First-principles data

r²SCAN run on In-Ga-O in the amorphous phase (In:Ga at. ratio 1:2), Ga atom (bonded to 5 O; 3.96 Å from the defect) at an O vacancy (charge 0; the missing O was bonded to 1 In and 3 Ga; nearest metals In at 1.8 Å, Ga at 1.9 Å, Ga at 2.3 Å, Ga at 2.3 Å and Ga at 3.2 Å) (remark: not checked against measurements; a learned potential made the glass; with the core hole its sign may differ) finished: initial-state chemical shift of the Ga 1s binding energy from its mean in the defect-free film = 0.06 eV, change in the atom's initial-state Ga 1s binding energy on introducing the defect = 0.01 eV
r²SCAN run on non-crystalline InGaZnO4 formed by cooling at 3 kelvin per picosecond, Ga atom (bonded to 4 O; 3.93 Å from the defect) at interstitial H (charge -1; as a hydroxyl; nearest metals Zn at 2.3 Å, Ga at 2.3 Å, In at 2.5 Å, Ga at 2.8 Å and In at 2.8 Å) (remark: not checked against measurements; a learned potential made the glass; it may ionize in a larger cell; metals trap two of the electrons, and in HSE06 such forms are almost never as stable as charge +1; without the cell's charged background, about 0.2 eV higher per unit of positive charge; with the core hole its sign may differ) finished: initial-state chemical shift of the Ga 1s binding energy from its mean in the defect-free film = -0.46 eV, change in the atom's initial-state Ga 1s binding energy on introducing the defect = -0.23 eV
r²SCAN run on amorphous indium gallium zinc oxide with an atomic ratio of In:Ga:Zn = 1:3:2, Ga atom (bonded to 3 O and 1 H; to 4 O without the defect; 1.72 Å from the defect) at an O vacancy holding one H (charge +1; as H on metal; the missing O was bonded to 2 Ga and 1 Zn; nearest metals Ga at 2.0 Å, Ga at 2.0 Å, Zn at 2.9 Å, Ga at 3.2 Å and Ga at 3.3 Å) (remark: not checked against measurements; a learned potential made the glass; without the cell's charged background, about 0.2 eV higher per unit of positive charge; with the core hole its sign may differ) finished: initial-state chemical shift of the Ga 1s binding energy from its mean in the defect-free film = 0.61 eV, change in the atom's initial-state Ga 1s binding energy on introducing the defect = 0.80 eV
r²SCAN run on amorphous indium gallium zinc oxide with an atomic ratio of In:Ga:Zn = 3:1:2, Ga atom (bonded to 4 O; 3.28 Å from the defect) at interstitial H (charge -1; as H on metal; nearest metals Zn at 1.7 Å, In at 1.9 Å, In at 2.8 Å, Zn at 3.0 Å and Zn at 3.2 Å) (remark: not checked against measurements; a learned potential made the glass; usually not the lowest form at this charge; includes a lasting rearrangement of the glass; without the cell's charged background, about 0.2 eV higher per unit of positive charge; with the core hole its sign may differ) finished: initial-state chemical shift of the Ga 1s binding energy from its mean in the defect-free film = 0.29 eV, change in the atom's initial-state Ga 1s binding energy on introducing the defect = -0.02 eV
r²SCAN run on amorphous In-Ga oxide (In:Ga = 1:1), Ga atom (bonded to 4 O; 3.97 Å from the defect) at interstitial H (charge +1; as a hydroxyl; nearest metals Ga at 2.3 Å, Ga at 2.3 Å, Ga at 2.5 Å, Ga at 2.9 Å and In at 3.2 Å) (remark: not checked against measurements; a learned potential made the glass; without the cell's charged background, about 0.2 eV higher per unit of positive charge; with the core hole its sign may differ) finished: initial-state chemical shift of the Ga 1s binding energy from its mean in the defect-free film = -0.18 eV, change in the atom's initial-state Ga 1s binding energy on introducing the defect = -0.08 eV
r²SCAN run on amorphous indium gallium zinc oxide with an atomic ratio of In:Ga:Zn = 1:4:1, Ga atom (bonded to 4 O; 3.86 Å from the defect) at interstitial H (charge -1; as H on metal; nearest metals In at 1.9 Å, In at 2.0 Å, Zn at 2.8 Å, In at 2.9 Å and Ga at 3.2 Å) (remark: not checked against measurements; a learned potential made the glass; usually not the lowest form at this charge; without the cell's charged background, about 0.2 eV higher per unit of positive charge; with the core hole its sign may differ) finished: initial-state chemical shift of the Ga 1s binding energy from its mean in the defect-free film = 0.02 eV, change in the atom's initial-state Ga 1s binding energy on introducing the defect = -0.13 eV
r²SCAN run on amorphous In-Ga-Zn oxide (In:Ga:Zn = 2:1:1), Ga atom (with a share of the trapped electrons; neighbours O at 1.82, 1.94 and 2.02 Å; nearest metal Zn at 2.34 Å; 2.41 Å from the defect) at interstitial H (charge -1; as a hydroxyl; nearest metals Ga at 2.4 Å, In at 2.7 Å, In at 2.7 Å, In at 2.8 Å and In at 2.8 Å) (remark: not checked against measurements; a learned potential made the glass; metals trap two of the electrons, and in HSE06 such forms are almost never as stable as charge +1; without the cell's charged background, about 0.2 eV higher per unit of positive charge; with the core hole its sign may differ) finished: initial-state chemical shift of the Ga 1s binding energy from its mean in the defect-free film = -0.17 eV, change in the atom's initial-state Ga 1s binding energy on introducing the defect = 0.05 eV
r²SCAN run on amorphous indium gallium zinc oxide with an atomic ratio of In:Ga:Zn = 1:2:1, Ga atom (bonded to 4 O; 3.85 Å from the defect) at an O vacancy holding two H (charge +2; as one H on metal and a hydroxyl; the missing O was bonded to 2 In, 1 Ga and 1 Zn; nearest metals Zn at 2.0 Å, Ga at 2.1 Å, In at 2.5 Å, In at 2.9 Å and Ga at 3.2 Å) (remark: not checked against measurements; a learned potential made the glass; without the cell's charged background, about 0.2 eV higher per unit of positive charge; with the core hole its sign may differ) finished: initial-state chemical shift of the Ga 1s binding energy from its mean in the defect-free film = -0.13 eV, change in the atom's initial-state Ga 1s binding energy on introducing the defect = -0.12 eV
r²SCAN run on amorphous indium gallium zinc oxide with an atomic ratio of In:Ga:Zn = 1:1:4, Ga atom (with a share of the trapped electrons; neighbours O at 1.86, 1.89 and 1.90 Å; nearest metal Zn at 2.66 Å; 1.41 Å from the defect) at an O vacancy (charge 0; the missing O was bonded to 2 Ga and 1 Zn; nearest metals Ga at 1.4 Å, Ga at 1.6 Å, Zn at 1.7 Å, Ga at 3.1 Å and Ga at 3.5 Å) (remark: not checked against measurements; a learned potential made the glass; with the core hole its sign may differ) finished: initial-state chemical shift of the Ga 1s binding energy from its mean in the defect-free film = 0.18 eV, change in the atom's initial-state Ga 1s binding energy on introducing the defect = 0.45 eV
r²SCAN run on amorphous indium gallium zinc oxide with an atomic ratio of In:Ga:Zn = 4:2:3, Ga atom (neighbours O at 1.86, 1.87 and 1.88 Å; H at 1.56 Å; nearest metal In at 3.07 Å; 1.56 Å from the defect) at an O vacancy holding two H (charge 0; as two H on metals; the missing O was bonded to 2 In and 2 Ga; nearest metals Ga at 1.7 Å, Ga at 2.2 Å, In at 2.4 Å, In at 2.4 Å and Zn at 3.6 Å) (remark: not checked against measurements; a learned potential made the glass; with the core hole its sign may differ) finished: initial-state chemical shift of the Ga 1s binding energy from its mean in the defect-free film = 0.30 eV, change in the atom's initial-state Ga 1s binding energy on introducing the defect = 0.03 eV
r²SCAN run on am-Ga2O3, Ga atom (neighbours O at 1.82, 1.90, 1.99, 2.00 and 2.01 Å; nearest metal Ga at 2.89 Å; 2.43 Å from the defect) at interstitial H (charge +1; as a hydroxyl; nearest metals Ga at 2.4 Å, Ga at 2.5 Å, Ga at 2.6 Å, Ga at 2.6 Å and Ga at 2.7 Å) (remark: not checked against measurements; a learned potential made the glass; without the cell's charged background, about 0.2 eV higher per unit of positive charge; with the core hole its sign may differ) finished: initial-state chemical shift of the Ga 1s binding energy from its mean in the defect-free film = 0.38 eV, change in the atom's initial-state Ga 1s binding energy on introducing the defect = 0.30 eV
r²SCAN run on In-Ga-O in the amorphous phase (In:Ga at. ratio 1:5), Ga atom (bonded to 4 O; to 5 O without the defect; 2.34 Å from the defect) at an O vacancy holding two H (charge +2; as one H on metal and a hydroxyl; the missing O was bonded to 1 In and 3 Ga; nearest metals Ga at 1.9 Å, Ga at 2.2 Å, Ga at 2.3 Å, In at 2.5 Å and Ga at 3.6 Å) (remark: not checked against measurements; a learned potential made the glass; without the cell's charged background, about 0.2 eV higher per unit of positive charge; with the core hole its sign may differ) finished: initial-state chemical shift of the Ga 1s binding energy from its mean in the defect-free film = 0.71 eV, change in the atom's initial-state Ga 1s binding energy on introducing the defect = 0.58 eV
r²SCAN run on amorphous In-Ga-Zn oxide (In:Ga:Zn = 4:1:1), Ga atom (with a share of the trapped electrons; neighbours O at 1.91, 1.91 and 1.92 Å; nearest metal Zn at 2.44 Å; 2.84 Å from the defect) at interstitial H (charge -1; as a hydroxyl; nearest metals Zn at 2.3 Å, Ga at 2.5 Å, In at 2.5 Å, Zn at 2.7 Å and Ga at 2.8 Å) (remark: not checked against measurements; a learned potential made the glass; it may ionize in a larger cell; metals trap two of the electrons, and in HSE06 such forms are almost never as stable as charge +1; without the cell's charged background, about 0.2 eV higher per unit of positive charge; with the core hole its sign may differ) finished: initial-state chemical shift of the Ga 1s binding energy from its mean in the defect-free film = -0.13 eV, change in the atom's initial-state Ga 1s binding energy on introducing the defect = -0.28 eV
r²SCAN run on amorphous indium gallium zinc oxide with an atomic ratio of In:Ga:Zn = 3:2:1, Ga atom (bonded to 4 O; 3.19 Å from the defect) at an O vacancy holding one H (charge +1; as H on metal; the missing O was bonded to 2 In and 1 Zn; nearest metals In at 1.9 Å, Zn at 2.3 Å, In at 2.6 Å, Ga at 2.9 Å and Ga at 3.3 Å) (remark: not checked against measurements; a learned potential made the glass; includes a lasting rearrangement of the glass; without the cell's charged background, about 0.2 eV higher per unit of positive charge; with the core hole its sign may differ) finished: initial-state chemical shift of the Ga 1s binding energy from its mean in the defect-free film = -0.18 eV, change in the atom's initial-state Ga 1s binding energy on introducing the defect = 0.47 eV